β-Ga2O3 (C2/m), Ge on Ga's site next to Mg on Ga's site, in its lowest form at each charge by HSE (remark: not checked against measurements) → relaxation volume (charge 0) 1.8 Å³, slope of the formation energy with tensile biaxial strain in the (001) plane (charge 0) -35 meV/%, slope of the formation energy with tensile strain under uniaxial stress along [100] (charge 0) -19 meV/%
(101)-oriented alpha-cristobalite SiO2 with 4.9 Q3 Si-OH surface sites per nm², band of the O-H stretch of OH bonded to Hf and Si (one mode per cell) at the reacting site before the step O-Hf(OMe)3* + H2O → O-Hf(OH)(OMe)2* + MeOH (earlier: Hf(OMe)4 monomer binds at O-H and loses OMe as MeOH), A_cell = 1.6 nm² by r2SCAN+rVV10 (remark: such values missed their lab check in r2SCAN+rVV10) → harmonic wavenumber 3684 cm-1, anharmonic wavenumber (Morse estimate) 3490 cm-1, harmonic wavenumber with D in place of H 2681 cm-1
TiB2 (P6/mmm), AlB2-type structure, in shear on (0001) along [1-100], other stresses relaxed by RPBE → true shear stress (at 1.4% shear strain) 3.45 GPa, true shear stress (at 3.5% shear strain) 8.55 GPa, true shear stress (at 7% shear strain) 16.7 GPa, true shear stress (at 10.5% shear strain) 24.1 GPa, true shear stress (at 14% shear strain) 30.3 GPa, true shear stress (at 17.5% shear strain) 35.4 GPa
diamond (carbon), substitutional Mg dopant adjacent to a substitutional Ge dopant, charge 0, atom: C with 3 C at 1.48 to 1.63 Å, 1 Mg at 1.83 Å and 1 Ge at 2.33 Å, 1.8 Å from the defect by HSE06 ΔSCF on r2SCAN geometries (remark: such values missed their lab check; one k-point can split like atoms by about 0.3 eV) → core-level C 1s binding-energy shift (relative to the perfect crystal) -1.89 eV
Si2H6* → SiH3SiH2* + H* step on Si-terminated Mo3Si(110) at a PF3 precoverage of 3.7 nm⁻², lateral cell area: 1.35 nm² by RPBE//rev-vdW-DF2 (remark: the layer rearranges into a higher form than its reference, and a lower one may exist) → reverse activation barrier from the separately adsorbed products 0.38 eV, energy of the transition state relative to the gas-phase reactant 0.41 eV, energy of the transition state less that on the clean surface, both relative to the gas 1.02 eV
the reaction Al(CH3CH(CH2)CH3)3* → Al(CH3CH(CH2)CH3)2* + CH3CH(CH2)CH3* on Al/Sc-terminated Al3Sc(111) precovered with 2.5 (Cp) per nm², 2.03 nm² cell by optB88-vdW//rev-vdW-DF2 (remark: the same calculation in rev-vdW-DF2 missed its lab check on clean surfaces' barriers; the surface itself rearranges) → activation barrier from the adsorbed reactant 0.98 eV
gaseous Ru(C6H6)(cod), name: (benzene)(1,5-cyclooctadiene)ruthenium by G0W0@ωB97X-D3(BJ)//ωB97X-D3(BJ) (remark: not checked against measurements) → binding energy of occupied level 7 (counted from the highest, with levels of like energy grouped) 10.7 eV, binding energy of occupied level 8 (counted from the highest, with levels of like energy grouped) 11.7 eV, binding energy of occupied level 9 (counted from the highest, with levels of like energy grouped) 11.9 eV, binding energy of occupied level 10 (counted from the highest, with levels of like energy grouped) 12.1 eV, binding energy of occupied level 11 (counted from the highest, with levels of like energy grouped) 12.8 eV, binding energy of occupied level 12 (counted from the highest, with levels of like energy grouped) 13.4 eV
polar orthorhombic (Pca21) ZrO2 with Sn on 6.25% of the cation sites, epitaxial constraint: polar phase (001), biaxial strain -2%, orientation of lowest energy for this phase, 1 SQS, Zr30Sn2O64 by r²SCAN (remark: not checked against measurements) → shortest edge of the pseudocubic cell 4.966 Å, middle edge of the pseudocubic cell 5.191 Å, longest edge of the pseudocubic cell 5.316 Å